Task: estimate the harmonic transition-state theory on RPBE//rev-vdW-DF2 result for MoOCl3* → MoOCl2* + Cl* on Mo(110) precovered with 8.0 Cl/nm² (1.12 nm² surface supercell) (remark: the barrier may be too high, as the path starts above the reactants' lowest state; may be too fast, as any rise to the separated fragments isn't counted).
Answer: log10 of the unblocked reaction probability per gas-surface encounter at 300 °C (no blocking by the layer) -28.8

Q: What does harmonic transition-state theory on rev-vdW-DF2 give for HCOOH* → HCOO* + H* on Ru(0001) precovered with 2.0 CH2CHCHCH2/nm² (1.02 nm² surface supercell) (remark: this method missed its lab check on clean surfaces' barriers; any barrier to entering the layer is left out)?
A: The log10 of the unblocked reaction probability per gas-surface encounter at 300 °C (no blocking by the layer) is 0.0.

Q: What does harmonic transition-state theory on RPBE//rev-vdW-DF2 give for the reaction Rh(EtCp)(chd)* → Rh(cyclo[CH2CHCHCHCHCH])(EtCp)* + H* on Rh(211) precovered with 7.9 O per nm² (1.78 nm² cell, chd: 1,3-cyclohexadiene) (remark: the layer rearranges into a higher form than its reference, and a lower one may exist; may be too fast, as any rise to the separated fragments isn't counted)?
A: The log10 of the unblocked reaction probability per gas-surface encounter at 300 °C (no blocking by the layer) is -32.5.